Q: What does MACE-MPA-0 (machine-learned potential) give for RhPd2Pt2 [C2/m]?
A: The E$_{form}$ is 0.00 eV/atom.